Simulation summary

* HfMoSn₂Se₈, Ga replacing Sn (Ga(Sn)) in a sheet, site fraction 1/6: DFT (PBEsol) (remark: doubtful: the cells may differ in a second way, such as a distortion that only some of them made, so their differences needn't come from the stated change) electron work function 5.46 eV
* hexagonal Ti₂PBi (space group P6₃/mmc, no. 194), (11-20) slab, 7.3 Å thick film: hybrid DFT (HSE06) electron work function 4.27 eV
* monoclinic IrSbP (space group P2₁/c, no. 14), (001) slab, 8.6 Å thick film: DFT (PBEsol) electron work function 4.74 eV
* monoclinic CoTiRhSe₄ (space group Cm, no. 8), (010) slab, 5.2 Å thick film: DFT (PBEsol) electron work function 4.95 eV
* tetragonal CoTe (cobalt(II) telluride) (space group P4/nmm, no. 129), free-standing 2D crystal, N = 4 layers: TASK electron work function 3.90 eV
* BaAuIn2Si (space group I4mm), (100) surface, 9.2 Å film: hybrid DFT (HSE06) electron work function 3.60 eV
* trigonal Sc₃As₂S (space group P-3m1, no. 164), (10-10) slab, 9.8 Å thick film: hybrid DFT (HSE06) electron work function 3.95 eV
* LaRhNiSi2 (space group P4/nmm), (100) surface, 8.2 Å film: hybrid DFT (HSE06) electron work function 3.97 eV
* tetragonal FeRhSe₂ (space group P-4m2, no. 115), free-standing 2D crystal, 1 monolayer: HSE06+D3(BJ) electron work function 4.15 eV
* orthorhombic SrPd₅Bi₂ (space group Immm, no. 71), (001) slab, 17.2 Å thick film: mTASK electron work function 3.90 eV
* NbWS₂Te₂, free-standing 2D crystal: r2SCAN+SOC (remark: doubtful) electron work function 5.04 eV
* tetragonal Rh₃BSn (space group I4/mcm, no. 140), (100) slab, 5.7 Å thick film: DFT (r2SCAN) electron work function 4.30 eV